amorphous InGaZnO4, Zn atom (bonded to 4 O and 1 H; to 5 O without the defect; 1.94 Å from the defect) at an O vacancy holding one H (charge +1; as H on metal; the missing O was bonded to 1 In, 1 Ga and 2 Zn; nearest metals Ga at 1.9 Å, Zn at 2.3 Å, Zn at 2.4 Å, In at 2.5 Å and Zn at 3.2 Å) | HSE06 on r2SCAN geometries (remark: such values missed their lab check; a learned potential made the glass) | quadrupole coupling C_Q of ⁶⁷Zn: -23.0 MHz